Computed values

B4P3N (space group Cm, No. 8) was studied in GFN1-xTB (tight binding), where its cell volume per atom equals 10.4 Å3/atom.